First-principles data

CdSn$_2$As$_2$ (F222) / r2SCAN+rVV10 (remark: without spin-orbit coupling) / theoretical band-gap energy: 0.0 eV
Heusler Co$_2$FeSi / r2SCAN+rVV10 / theoretical band-gap energy: 0.0 eV
TiMoCo$_2$Ge$_2$ (Pmn2$_1$) / HSE06 / theoretical band-gap energy: 0.0 eV
CuRuO4 (P21/c) / r2SCAN+rVV10 / theoretical band-gap energy: 0.0 eV
K$_2$AgSb (Cmcm) / HSE06 / theoretical band-gap energy: 1.7 eV
Zr$_4$CrCo$_3$As$_4$ (Pm) / PBEsol / theoretical band-gap energy: 0.0 eV
rubidium polyphosphate (P2$_1$/c) / an optimally tuned hybrid with spin-orbit coupling / theoretical band-gap energy: 9.5 eV
In$_2$GeS$_5$ (Imm2) / r2SCAN+rVV10 / theoretical band-gap energy: 1.2 eV
CuV$_8$O$_{20}$ (P2/m) / r2SCAN / theoretical band-gap energy: 0.0 eV
potassium tetrafluoroargentate (I4/mcm) / HSE06 / theoretical band-gap energy: 3.9 eV
Sc$_2$ZrCu (Cmcm) / r2SCAN / theoretical band-gap energy: 0.0 eV
Li$_2$FeP$_4$O$_{12}$ (Pnna) / HSE06 / theoretical band-gap energy: 4.5 eV
LiBrF4 (P4/nmm) / HSE06 / theoretical band-gap energy: 4.8 eV
VSn (P-1) / r2SCAN / theoretical band-gap energy: 0.0 eV
Ho$_2$In$_3$ (P4/m) / r2SCAN (remark: 4f levels left out) / theoretical band-gap energy: 0.0 eV
Ca$_2$Cu$_5$Co$_4$AuGe$_4$O$_{24}$ (P222) / HSE06 / theoretical band-gap energy: 1.7 eV